RuB2(001)/SnO2(101) interface by r2SCAN+rVV10 (remark: this method failed a lab check: work of separation) → ideal work of separation (W_sep) 2.20 J/m^2
P42/mnm V8N(110) on P63/mmc K3Bi(10-11) by r2SCAN+rVV10 (remark: this method failed a lab check: work of separation) → ideal work of separation (W_sep) 1.17 J/m^2
P-3m1 MgBr2(0001) on R-3m Ba3V2O8(0001) by r2SCAN+rVV10 → ideal work of separation (W_sep) 0.215 J/m^2, shortest film–substrate distance 3.47 angstrom, interfacial dipole shift 0.118 eV
Lu2Si2O7(010)/CuAlS2(101) interface by r2SCAN+rVV10 → ideal work of separation (W_sep) 1.19 J/m^2, shortest film–substrate distance 1.78 angstrom, interfacial dipole shift -1.81 eV